Simulation summary

RuZrCa₂O₆ in P4/mmm by SevenNet-0 (machine-learned potential) -> energy of formation -2.37 eV/atom
PbGeCS in R3m by rev-vdW-DF2 -> energy of formation 0.40 eV/atom